DFT results

Compound, Symmetry, Functional, Remark, Result
PbTe(100) grown on SrO2(001), -, r²SCAN+rVV10 with HSE06 band edges, -, valence-band offset (film minus the substrate) 1.65 eV; conduction-band offset (film minus the substrate) -2.67 eV
Pt3Ti/a-HfO2 gate stack, -, DFT-r2SCAN, a learned potential made the glass; this method failed a lab check: effective work function on HfO₂, effective workfunction Φ_eff 4.58 eV
Tl7Ca2Cd12Te9F17, P-4m2, DFT-r2SCAN, -, ΔH_f -1.77 eV per atom
CaSi in contact with GaP(100), -, DFT-r2SCAN, -, energy per unit interface area -0.212 J m⁻²